The band of the symmetric N-H stretch of NH2 bonded to Si (2 modes per cell) at the reacting site before the step N-H* + Hf(NMe2)4 → N-Hf(NMe2)3* + HNMe2 on Si3N4 (amorphous, surface NH2: 4.3 nm⁻², surface NH: 4.3 nm⁻²) (1.2 nm² supercell) was studied in r2SCAN+rVV10 (remark: such values missed their lab check in r2SCAN+rVV10; one small patch, and a learned potential made the glass), where its ω_harm (intensity-weighted mean) equals 3484 1/cm, its Morse-estimated fundamental ν01 equals 3326 1/cm and its ω_harm (D in place of H) equals 2520 1/cm.